Simulation summary

* Sr12SiGe3O4 [Pm]: HSE (remark: doubtful: it includes the strain energy of another functional's geometry) energy relative to the composition-weighted average of Sr3SiO and Sr3GeO in their Pnma forms -0.008 meV atom⁻¹
* ordered Sr3Si0.75Ge0.25O [#6]: HSE (remark: doubtful: it includes the strain energy of another functional's geometry) energy relative to the composition-weighted average of Sr3SiO and Sr3GeO in their Pnma forms -0.010 meV atom⁻¹